DFT results

Task: estimate the DFT (PBE) result for silicon on the arsenic site (site 2 of 3) in Al₅InAs₆ [P-3m1] (1 in 18).
Answer: mean density of states in a window of roughly ±0.4 eV centred on EF 0.328 states/eV per atom

Task: estimate the MACE-MPA-0 (machine-learned potential) result for Al₂ScN₃ [Cc].
Answer: formation energy -1.51 eV/atom